First-principles data

Calculations on Hf substituting for Ti (3-fold site) in Ti2WC2 (R3m) (1 in 14) with DFT (PBEsol) yield a substitution energy of 0.24 eV.

Calculations on a substitutional calcium impurity at the indium site (Ca_In) (3-fold site) in rhombohedral indium selenide (In₃Se₄) (R-3m) (1-in-12 replacement) with r2SCAN+D3(BJ) (remark: doubtful) yield a substitution energy of -2.72 eV.

Calculations on a substitutional iron impurity at the gold site (Fe_Au) in delta-SnAu (P6₃/mmc) (1-in-16 replacement) with PET-OMat-S (machine-learned potential) yield a substitution energy of 1.13 eV.

Calculations on B substituting for S in TiS (P63/mmc) (1 in 18) with HSE06 hybrid DFT yield a substitution energy of 2.68 eV.